DFT results

formula  symmetry  functional  calculated electronic band gap [eV]
Mg2Cd2S2TeSe  P4/mmm  r²SCAN+D3(BJ)  0.00
Sc2AgGa2  No. 127  BEEF-vdW  0.00